First-principles data

tetragonal Ta₅CuGe₂ (I4/mcm, tetragonal), start: r²SCAN by G0W0@r2SCAN -> G0W0 quasiparticle lifetime of electrons 2 eV above the Fermi level 10.7 fs, electron IMFP at 2 eV (G0W0) 4.1 nm, τh at 2 eV (G₀W₀) 5.1 fs, hole IMFP at 2 eV (G0W0) 1.0 nm, electron IMFP at 5 eV (G0W0) 0.6 nm
PtGaO2 (P63/mmc) by G0W0@r2SCAN -> G0W0 quasiparticle lifetime of electrons 2 eV above the Fermi level 14.1 fs, electron IMFP at 2 eV (G0W0) 8.0 nm, electron IMFP at 5 eV (G0W0) 2.2 nm, τh at 2 eV (G₀W₀) 2.7 fs, hole IMFP at 2 eV (G0W0) 1.2 nm
trigonal TiNi₂Ga₂ (P-3m1, trigonal) by G0W0@r2SCAN -> G0W0 quasiparticle lifetime of electrons 2 eV above the Fermi level 3.4 fs, electron IMFP at 2 eV (G0W0) 1.4 nm, electron IMFP at 5 eV (G0W0) 1.1 nm, τh at 2 eV (G₀W₀) 8.9 fs, hole IMFP at 2 eV (G0W0) 1.3 nm
hexagonal CdIn (P6₃/mmc, hexagonal) by G0W0@r2SCAN -> G0W0 quasiparticle lifetime of electrons 2 eV above the Fermi level 9.5 fs, electron IMFP at 2 eV (G0W0) 13.6 nm, electron IMFP at 5 eV (G0W0) 2.8 nm, τh at 2 eV (G₀W₀) 6.9 fs, hole IMFP at 2 eV (G0W0) 7.5 nm